First-principles data

Calculations on a free-standing (101) film of 5 cation layers cut from tetragonal (P42/nmc) ZrO2 (indexed on a 3.6 × 3.6 × 5.2 Å cell, with 1 NH3 taken up on each face per 45 Å² cell) with r²SCAN+rVV10 (remark: not checked against measurements) yield an average bond length of 4-fold coordinated surface O of 2.23 Å and a mean net Bader charge of surface O coordinated to 4 metal atoms of -1.34 e.